First-principles data

bare NiSi(010), in the setting Pnma, whose b is the shortest axis, reaction Mo(CO)6 → Mo(CO)5* + CO*, 1.13 nm² cell by r2SCAN+rVV10 (remark: the slab has a lower form) → Bader charge of the reacting Ni atom at the transition state -0.38 e, Bader charge of the reacting Mo atom at the transition state 1.45 e, Bader charge of the reacting C atom at the transition state 0.85 e
bare NiAl(110), reaction HfCp(NMe2)3 → Hf(NMe2)3* + C5H5* (HfCp(NMe2)3 = (cyclopentadienyl)tris(dimethylamido)hafnium), 0.92 nm² cell by r2SCAN+rVV10 (remark: crowded by its periodic images) → Bader charge of the reacting Ni atom at the transition state -1.48 e, Bader charge of the reacting Hf atom at the transition state 2.22 e